First-principles data

When atomic H adsorbed on bare TiN(111), ending in Ti (adsorbate density 1.08 nm^-2) is calculated with RPBE (remark: the slab's magnetism is unchecked), the shortest H_ads–Ti_surf bond distance is 2.00 Å.